Calculated properties

Formula & Space group & Functional & Remark & Mixing enthalpy with respect to Cm Ga$_{3}$Al$_{5}$Sb$_{8}$ and Cm Ga$_{3}$Al$_{5}$As$_{8}$ [meV/atom] \\
\hline
Ga3Al5Sb7As & P1 & PBE+D3 & doubtful: it includes the strain energy of another functional's geometry & 12.97 \\